formula	symmetry	system	functional	remark	result	measured
MoVS2Se2	No. 187	-	rVV10	-	elastic constant C13 16.25 GPa; elastic constant C33 49.43 GPa; elastic constant C44 11.61 GPa; largest spin moment on one atom 0.750 μB; Poisson's ratio (Hill average) 0.257	-
PbGeSi4N8	No. 82	-	BEEF-vdW	-	elastic constant C13 156.4 GPa; elastic constant C33 261.4 GPa; elastic constant C44 141.1 GPa; Poisson's ratio (Hill average) 0.276; longitudinal speed of sound in a polycrystal 7.970 km/s; transverse speed of sound in a polycrystal 4.434 km/s	-
La2FeIr4Si3	P-4m2	-	DFT (PBEsol)	not the ground state	elastic constant C13 134.7 GPa; elastic constant C33 259.6 GPa; elastic constant C44 74.34 GPa; largest spin moment on one atom 2.370 μB; Poisson's ratio (Hill average) 0.323; longitudinal speed of sound in a polycrystal 4.882 km/s	-
Fe3InCd2	No. 123	-	DFT-LDA	-	elastic constant C13 109.3 GPa; elastic constant C33 161.5 GPa; elastic constant C44 78.89 GPa; largest spin moment on one atom 2.457 μB; magnetocrystalline anisotropy (positive for an easy axis) -0.049 meV/atom; magnetocrystalline anisotropy per volume (positive for an easy axis) -0.530 MJ/m³	-
ScLuAl2O6	P-3m1	-	DFT (PBEsol)	-	elastic constant C13 152.2 GPa; elastic constant C33 305.4 GPa; elastic constant C44 135.5 GPa; Poisson's ratio (Hill average) 0.287; longitudinal speed of sound in a polycrystal 7.637 km/s; transverse speed of sound in a polycrystal 4.171 km/s	-
ZnSe	R3m	-	DFT (PBEsol)	-	elastic constant C13 38.01 GPa; elastic constant C33 122.0 GPa; elastic constant C44 24.02 GPa; Poisson's ratio (Hill average) 0.309; longitudinal speed of sound in a polycrystal 4.379 km/s; transverse speed of sound in a polycrystal 2.303 km/s	ZnSe (F-43m): longitudinal speed of sound = 4.27 km/s (298 K), transverse speed of sound = 2.46 km/s; ZnSe (zinc blende, F-43m): Poisson's ratio = 0.28
LiGa3As2Se2	No. 115	-	DFT (PBEsol)	-	elastic constant C13 34.36 GPa; elastic constant C33 67.62 GPa; elastic constant C44 24.65 GPa; Poisson's ratio (Hill average) 0.281; longitudinal speed of sound in a polycrystal 4.213 km/s; transverse speed of sound in a polycrystal 2.323 km/s	-
COSe	No. 160	-	HSE06+D3	-	elastic constant C13 0.64 GPa; elastic constant C33 21.44 GPa; elastic constant C44 1.51 GPa; Poisson's ratio (Hill average) 0.253	-
KIrSe2	No. 166	in the unit cell of KIrS2	DFT (PBEsol)	-	elastic constant C13 87.07 GPa; elastic constant C33 109.1 GPa; elastic constant C44 59.50 GPa; Poisson's ratio (Hill average) 0.327; longitudinal speed of sound in a polycrystal 4.539 km/s; transverse speed of sound in a polycrystal 2.301 km/s	-
MgHgGe2P4	No. 82	-	DFT (PBEsol)	-	elastic constant C13 57.40 GPa; elastic constant C33 93.68 GPa; elastic constant C44 45.60 GPa; Poisson's ratio (Hill average) 0.296; longitudinal speed of sound in a polycrystal 5.016 km/s; transverse speed of sound in a polycrystal 2.701 km/s	-
Hf5SSe9	No. 156	-	r²SCAN+D3(BJ)	-	elastic constant C13 7.93 GPa; elastic constant C33 36.41 GPa; elastic constant C44 10.60 GPa; Poisson's ratio (Hill average) 0.213	-
TiRu3	I4/mmm	-	DFT (PBEsol)	-	elastic constant C13 227.2 GPa; elastic constant C33 356.9 GPa; elastic constant C44 144.2 GPa; Poisson's ratio (Hill average) 0.335; longitudinal speed of sound in a polycrystal 6.219 km/s; transverse speed of sound in a polycrystal 3.100 km/s	-
LiCd2AlSe4	No. 82	-	DFT (PBEsol)	-	elastic constant C13 37.39 GPa; elastic constant C33 58.43 GPa; elastic constant C44 21.44 GPa; Poisson's ratio (Hill average) 0.337; longitudinal speed of sound in a polycrystal 3.762 km/s; transverse speed of sound in a polycrystal 1.867 km/s	-
GaAl4P5	No. 119	in the unit cell of GaAl4As5	DFT (PBEsol)	-	elastic constant C13 29.01 GPa; elastic constant C33 94.62 GPa; elastic constant C44 53.10 GPa; Poisson's ratio (Hill average) 0.165; longitudinal speed of sound in a polycrystal 6.734 km/s; transverse speed of sound in a polycrystal 4.264 km/s	-
KInCl3	No. 148	-	N12	-	elastic constant C13 11.23 GPa; elastic constant C33 20.99 GPa; elastic constant C44 5.54 GPa; Poisson's ratio (Hill average) 0.368; longitudinal speed of sound in a polycrystal 2.853 km/s; transverse speed of sound in a polycrystal 1.305 km/s	-
Ta2Ge	No. 139	in the unit cell of Ta2Sn	HSE06 hybrid DFT	-	elastic constant C13 60.10 GPa; elastic constant C33 284.8 GPa; elastic constant C44 59.02 GPa; Poisson's ratio (Hill average) 0.256; longitudinal speed of sound in a polycrystal 4.162 km/s; transverse speed of sound in a polycrystal 2.384 km/s	-
TaZnAl2	I4/mmm	-	r2SCAN meta-GGA	-	elastic constant C13 67.04 GPa; elastic constant C33 286.8 GPa; elastic constant C44 106.3 GPa; Poisson's ratio (Hill average) 0.227; longitudinal speed of sound in a polycrystal 5.801 km/s; transverse speed of sound in a polycrystal 3.450 km/s	-
CdFeRh4Al2	No. 123	-	DFT (PBEsol)	-	elastic constant C13 157.9 GPa; elastic constant C33 291.4 GPa; elastic constant C44 111.6 GPa; largest spin moment on one atom 3.223 μB; Poisson's ratio (Hill average) 0.305; longitudinal speed of sound in a polycrystal 5.850 km/s	-
CaNiO	P42/mmc	on the lattice of CaNiN	DFT (PBEsol)	doubtful: a control may not isolate what it is meant to, or may not be quite as described	elastic constant C13 42.66 GPa	-
Fe2RhCo2NiGa2	P-4m2	-	r2SCAN meta-GGA	-	elastic constant C13 158.6 GPa; elastic constant C33 256.2 GPa; elastic constant C44 135.6 GPa; largest spin moment on one atom 3.214 μB; Poisson's ratio (Hill average) 0.297; longitudinal speed of sound in a polycrystal 5.871 km/s	-
ZnGa2GeO6	No. 146	-	DFT (PBEsol)	-	elastic constant C13 118.1 GPa; elastic constant C33 317.9 GPa; elastic constant C44 61.70 GPa; Poisson's ratio (Hill average) 0.327; longitudinal speed of sound in a polycrystal 7.031 km/s; transverse speed of sound in a polycrystal 3.568 km/s	-
FeCoSi	No. 194	-	DFT (PBEsol)	-	elastic constant C13 103.8 GPa; elastic constant C33 386.5 GPa; elastic constant C44 40.74 GPa; largest spin moment on one atom 1.897 μB; Poisson's ratio (Hill average) 0.355; longitudinal speed of sound in a polycrystal 6.495 km/s	-
Zr3VSe8	No. 166	-	rVV10	-	elastic constant C13 15.24 GPa; elastic constant C33 38.56 GPa; elastic constant C44 2.73 GPa; largest spin moment on one atom 1.276 μB; Poisson's ratio (Hill average) 0.335	-
NaLiNb2S4	P-3m1	-	rVV10	-	elastic constant C13 36.25 GPa; elastic constant C33 134.0 GPa; elastic constant C44 43.24 GPa; Poisson's ratio (Hill average) 0.230; longitudinal speed of sound in a polycrystal 5.997 km/s; transverse speed of sound in a polycrystal 3.552 km/s	-
NbPt	No. 129	-	DFT (PBEsol)	-	elastic constant C13 168.9 GPa; elastic constant C33 359.4 GPa; elastic constant C44 111.5 GPa; Poisson's ratio (Hill average) 0.366	-
Sr2RuZnO6	No. 87	-	r2SCAN meta-GGA	-	elastic constant C13 126.1 GPa; elastic constant C33 211.8 GPa; elastic constant C44 33.25 GPa; largest spin moment on one atom 1.208 μB; Poisson's ratio (Hill average) 0.364; longitudinal speed of sound in a polycrystal 5.927 km/s	-
tantalum diselenide (TaSe2)	No. 160	at p = 6 GPa	rVV10	-	elastic constant C13 37.58 GPa; elastic constant C33 131.8 GPa; elastic constant C44 26.85 GPa; Poisson's ratio (Hill average) 0.286	-
Cs5AuAs2	No. 166	-	DFT (PBEsol)	-	elastic constant C13 5.73 GPa; elastic constant C33 40.37 GPa; elastic constant C44 3.87 GPa; Poisson's ratio (Hill average) 0.326; longitudinal speed of sound in a polycrystal 2.179 km/s; transverse speed of sound in a polycrystal 1.107 km/s	-
VCu3	No. 194	in the unit cell of VPd3	r2SCAN meta-GGA	-	elastic constant C13 26.64 GPa; elastic constant C33 126.3 GPa; elastic constant C44 28.94 GPa; largest spin moment on one atom 2.412 μB; Poisson's ratio (Hill average) 0.298; longitudinal speed of sound in a polycrystal 3.764 km/s	-
TiCoIrAl	No. 93	in the unit cell of TiCoNiAl	DFT (PBEsol)	-	elastic constant C13 269.3 GPa; elastic constant C33 336.3 GPa; elastic constant C44 147.5 GPa; largest spin moment on one atom 0.713 μB; Poisson's ratio (Hill average) 0.360; longitudinal speed of sound in a polycrystal 6.059 km/s	-
LiAgSr2Te2F2	No. 115	-	DFT (PBEsol)	-	elastic constant C13 36.98 GPa; elastic constant C33 59.17 GPa; elastic constant C44 29.36 GPa; Poisson's ratio (Hill average) 0.284; longitudinal speed of sound in a polycrystal 3.819 km/s; transverse speed of sound in a polycrystal 2.096 km/s	-
Ca2CdO3	No. 164	-	DFT (PBEsol)	-	elastic constant C13 79.32 GPa; elastic constant C33 201.9 GPa; elastic constant C44 58.30 GPa; Poisson's ratio (Hill average) 0.283; longitudinal speed of sound in a polycrystal 6.465 km/s; transverse speed of sound in a polycrystal 3.557 km/s	-